Computed values

According to PBEsol, Rb3BrI2 (P4/mmm) (remark: without LO-TO splitting) has a highest-frequency Γ mode without LO–TO splitting of 99 cm⁻¹.
At the PET-MAD-S 1.6 (machine-learned potential) level, In2Au2SeS3 (C2) shows an E_f of -0.45 eV/atom.
At the LAK level, HfV3O8 (Cmmm) shows a total magnetic moment per atom of 0.25 μB/atom.
At the r2SCAN level, Sc4YN5 (Immm) shows a maximum first-shell N–neighbour separation r_max of 2.374 Å.
According to r2SCAN, Ge2BC2 (I4/mmm) has a theoretical band gap of 0.00 eV.
According to PBEsol, TaNbP2 (Imm2) (+3% biaxial strain in the (100) plane) (remark: without LO-TO splitting) has a highest-frequency Γ mode without LO–TO splitting of 381 cm⁻¹.
At the PBE0@PBE level, Ta2Sn2O7 (Fd-3m) shows a theoretical band gap of 3.36 eV.
At the PBEsol level, SnGeSi2O8 (Cmmm) shows a theoretical smallest direct gap of 2.148 eV.
According to r2SCAN, ordered Ga0.5Al0.5P (Pmc21) has an average high-frequency dielectric constant of 8.279 and a polarization-averaged long-wavelength refractive index of 2.877.
At the PBE level, ErNiSi4 (Pbam) shows a lattice parameter a of 7.148 Å, a unit-cell parameter b of 16.24 Å and a c-axis lattice parameter of 3.605 Å.
According to HSE06@PBE, GeBi2Sb2Te7 (P-3m1) (-1.5% [11-20] uniaxial strain) (remark: doubtful: the step to a band edge, which was taken from another method's bands, may not hold here) has a theoretical smallest direct gap of 0.399 eV.
According to PW91, a two-dimensional crystal of BiSbSeTe2 (remark: doubtful) has an ionisation energy of 5.23 eV.
According to r2SCAN, GaInN2 (P4/nmm) has an atomic volume of 11.2 Å3/atom.
According to PET-OMat-S (machine-learned potential), ZrMo3Fe3Si6 (Cmm2) (remark: not the ground state; without LO-TO splitting) has a highest-frequency Γ mode without LO–TO splitting of 452 cm⁻¹.
At the PBEsol level, SnCdAu3 (P3m1) (shear strain of +1.2% between the [11-20] and [0001] directions) shows an average nearest-neighbor distance ⟨dNN⟩ of 2.771 Å and a maximum first-shell Sn–neighbour separation r_max of 3.323 Å.
At the MACE-MPA-0 (machine-learned potential) level, ordered Mg0.375Zn0.625O (P3m1) (P3m1 atomic arrangement with 12% mixed pairs) shows an atomic volume of 12.3 Å3/atom.